When La4Ni2In3 (space group P2/m) is calculated with DFT-r2SCAN, the n(La 5d) per atom summed over filled states is 2.2, the centre of gravity of the occupied La 5d states with respect to the Fermi energy is -1.96 eV, the n(La 4f) per atom summed over filled states is 0.2, the centre of gravity of the occupied La 4f states with respect to the Fermi energy is -1.37 eV, the n(Ni 3d) per atom summed over filled states is 8.8 and the centre of gravity of the occupied Ni 3d states with respect to the Fermi energy is -2.01 eV.
When BaGa2Te4 (space group I422) is calculated with r2SCAN+rVV10, the n(Ba 5p) per atom summed over filled states is 6.0, the Ba 5p-band center vs. VBM (occupied states) is -13.04 eV, the n(Ga 4s) per atom summed over filled states is 1.1, the Ga 4s-band center vs. VBM (occupied states) is -6.49 eV, the n(Ga 4p) per atom summed over filled states is 1.9 and the n(Te 5s) per atom summed over filled states is 1.7.
We ran DFT-r2SCAN on Sc2RuCu (space group P4/mmm) and found that its n(Sc 3d) per atom summed over filled states is 1.9, its centre of gravity of the occupied Sc 3d states with respect to the Fermi energy is -2.03 eV, its n(Ru 4d) per atom summed over filled states is 7.6, its centre of gravity of the occupied Ru 4d states with respect to the Fermi energy is -1.97 eV, its n(Cu 3d) per atom summed over filled states is 9.7 and its centre of gravity of the occupied Cu 3d states with respect to the Fermi energy is -3.46 eV.
We ran DFT-r2SCAN on HgMn4PaS8 (space group R3m) and found that its n(Hg 5d) per atom summed over filled states is 9.9, its centre of gravity of the occupied Hg 5d states with respect to the Fermi energy is -7.15 eV, its n(Mn 3d) per atom summed over filled states is 5.3, its centre of gravity of the occupied Mn 3d states with respect to the Fermi energy is -3.09 eV, its n(Pa 6d) per atom summed over filled states is 2.7 and its n(Pa 5f) per atom summed over filled states is 1.7.
We ran DFT-r2SCAN on Sc2Cu3Ag (space group P4mm) and found that its n(Sc 3d) per atom summed over filled states is 2.0, its centre of gravity of the occupied Sc 3d states with respect to the Fermi energy is -2.04 eV, its n(Cu 3d) per atom summed over filled states is 9.7, its centre of gravity of the occupied Cu 3d states with respect to the Fermi energy is -3.19 eV, its n(Ag 4d) per atom summed over filled states is 9.7 and its centre of gravity of the occupied Ag 4d states with respect to the Fermi energy is -5.46 eV.
We ran DFT-r2SCAN on BaAuGa2Si (space group Imm2) and found that its n(Ba 5p) per atom summed over filled states is 5.9, its centre of gravity of the occupied Ba 5p states with respect to the Fermi energy is -13.40 eV, its n(Au 5d) per atom summed over filled states is 9.6, its centre of gravity of the occupied Au 5d states with respect to the Fermi energy is -4.92 eV, its n(Ga 4s) per atom summed over filled states is 1.2 and its centre of gravity of the occupied Ga 4s states with respect to the Fermi energy is -6.42 eV.
When C19H16N2O4 (space group P1) is calculated with r2SCAN+rVV10, the n(C 2p) per atom summed over filled states is 2.7, the C 2p-band center vs. VBM (occupied states) is -5.24 eV, the n(H 1s) per atom summed over filled states is 0.6, the H 1s-band center vs. VBM (occupied states) is -6.44 eV, the n(O 2p) per atom summed over filled states is 4.7 and the O 2p-band center vs. VBM (occupied states) is -4.58 eV.
When CaRh5P2 (space group Immm) is calculated with DFT-r2SCAN, the n(Rh 4d) per atom summed over filled states is 8.3, the centre of gravity of the occupied Rh 4d states with respect to the Fermi energy is -2.66 eV, the n(P 3p) per atom summed over filled states is 3.4 and the centre of gravity of the occupied P 3p states with respect to the Fermi energy is -5.33 eV.
We ran DFT-r2SCAN on Cs3RbV2O7 (space group C2/m) and found that its n(O 2p) per atom summed over filled states is 4.9 and its O 2p-band center vs. VBM (occupied states) is -1.46 eV.
When ZnGaPS (space group R3m) is calculated with DFT-r2SCAN, the n(Zn 3d) per atom summed over filled states is 10, the Zn 3d-band center vs. VBM (occupied states) is -6.71 eV, the n(Ga 4s) per atom summed over filled states is 1.0, the Ga 4s-band center vs. VBM (occupied states) is -7.23 eV, the n(Ga 4p) per atom summed over filled states is 1.8 and the n(P 3p) per atom summed over filled states is 4.0.
We ran DFT-r2SCAN on Au6Zn (space group R-3m) and found that its n(Au 5d) per atom summed over filled states is 9.8, its centre of gravity of the occupied Au 5d states with respect to the Fermi energy is -4.48 eV, its n(Zn 3d) per atom summed over filled states is 10 and its centre of gravity of the occupied Zn 3d states with respect to the Fermi energy is -7.76 eV.
When MnRu2 (space group C2/m) is calculated with DFT-r2SCAN, the n(Mn 3d) per atom summed over filled states is 5.6, the centre of gravity of the occupied Mn 3d states with respect to the Fermi energy is -2.96 eV, the n(Ru 4d) per atom summed over filled states is 7.3 and the centre of gravity of the occupied Ru 4d states with respect to the Fermi energy is -3.01 eV.
We ran DFT-r2SCAN on RbSO2F (rubidium fluorosulfite) (space group P2_1/m) and found that its n(Rb 4p) per atom summed over filled states is 6.0, its Rb 4p-band center vs. VBM (occupied states) is -8.41 eV, its n(S 3p) per atom summed over filled states is 2.1, its S 3p-band center vs. VBM (occupied states) is -4.96 eV, its n(O 2p) per atom summed over filled states is 4.8 and its O 2p-band center vs. VBM (occupied states) is -2.86 eV.
When Ba3Y(BO3)3 (space group R-3) is calculated with DFT-r2SCAN, the n(O 2p) per atom summed over filled states is 5.1 and the O 2p-band center vs. VBM (occupied states) is -2.32 eV.
We ran r2SCAN+rVV10 on NaRuCl6 (space group R-3m) and found that its n(Ru 4d) per atom summed over filled states is 6.0, its Ru 4d-band center vs. VBM (occupied states) is -3.78 eV, its n(Cl 3p) per atom summed over filled states is 5.3 and its Cl 3p-band center vs. VBM (occupied states) is -1.68 eV.
When La7RuPt4 (space group Cm) is calculated with DFT-r2SCAN, the n(La 5d) per atom summed over filled states is 2.1, the centre of gravity of the occupied La 5d states with respect to the Fermi energy is -2.29 eV, the n(La 4f) per atom summed over filled states is 0.2, the centre of gravity of the occupied La 4f states with respect to the Fermi energy is -2.30 eV, the n(Ru 4d) per atom summed over filled states is 7.5 and the centre of gravity of the occupied Ru 4d states with respect to the Fermi energy is -1.94 eV.
When BaMnGa2Ge (space group P4/mmm) is calculated with DFT-r2SCAN, the n(Ga 4p) per atom summed over filled states is 2.2, the centre of gravity of the occupied Ga 4p states with respect to the Fermi energy is -2.71 eV, the n(Ge 4s) per atom summed over filled states is 1.6, the centre of gravity of the occupied Ge 4s states with respect to the Fermi energy is -8.58 eV, the n(Ge 4p) per atom summed over filled states is 3.0 and the centre of gravity of the occupied Ge 4p states with respect to the Fermi energy is -2.70 eV.
We ran DFT-r2SCAN on Ce3SiN5 (space group I4/mcm) and found that its n(Ce 5d) per atom summed over filled states is 1.5, its centre of gravity of the occupied Ce 5d states with respect to the Fermi energy is -3.72 eV, its n(Ce 4f) per atom summed over filled states is 1.0, its centre of gravity of the occupied Ce 4f states with respect to the Fermi energy is -1.61 eV, its n(Si 3p) per atom summed over filled states is 1.0 and its centre of gravity of the occupied Si 3p states with respect to the Fermi energy is -5.00 eV.
We ran DFT-r2SCAN on La2Rh3SnGe4 (space group P-4m2) and found that its n(Ge 4p) per atom summed over filled states is 2.7 and its centre of gravity of the occupied Ge 4p states with respect to the Fermi energy is -3.29 eV.
We ran r2SCAN+rVV10 on C15H19NO2 (space group P-1) and found that its n(N 2p) per atom summed over filled states is 3.4 and its N 2p-band center vs. VBM (occupied states) is -4.75 eV.
When ZrTa3Fe8 (space group R3m) is calculated with DFT-r2SCAN, the n(Zr 4d) per atom summed over filled states is 3.2, the centre of gravity of the occupied Zr 4d states with respect to the Fermi energy is -2.61 eV, the n(Ta 5d) per atom summed over filled states is 4.1, the centre of gravity of the occupied Ta 5d states with respect to the Fermi energy is -2.56 eV, the n(Fe 3d) per atom summed over filled states is 6.7 and the centre of gravity of the occupied Fe 3d states with respect to the Fermi energy is -2.72 eV.
When ZrPd2Pt5 (space group Fmmm) is calculated with DFT-r2SCAN, the n(Zr 4d) per atom summed over filled states is 2.8, the centre of gravity of the occupied Zr 4d states with respect to the Fermi energy is -3.52 eV, the n(Pd 4d) per atom summed over filled states is 9.3, the centre of gravity of the occupied Pd 4d states with respect to the Fermi energy is -2.68 eV, the n(Pt 5d) per atom summed over filled states is 9.0 and the centre of gravity of the occupied Pt 5d states with respect to the Fermi energy is -3.31 eV.
We ran DFT-r2SCAN on Ce2HTe2F (space group P-6m2) and found that its n(Te 5s) per atom summed over filled states is 1.6, its Te 5s-band center vs. VBM (occupied states) is -10.99 eV, its n(Te 5p) per atom summed over filled states is 4.5, its Te 5p-band center vs. VBM (occupied states) is -2.46 eV, its n(F 2p) per atom summed over filled states is 5.5 and its F 2p-band center vs. VBM (occupied states) is -6.82 eV.
We ran DFT-r2SCAN on YbPt2 (space group Fd-3m) and found that its n(Yb 5d) per atom summed over filled states is 1.9, its centre of gravity of the occupied Yb 5d states with respect to the Fermi energy is -3.61 eV, its n(Yb 4f) per atom summed over filled states is 13.7, its centre of gravity of the occupied Yb 4f states with respect to the Fermi energy is -0.29 eV, its n(Pt 5d) per atom summed over filled states is 8.9 and its centre of gravity of the occupied Pt 5d states with respect to the Fermi energy is -3.53 eV.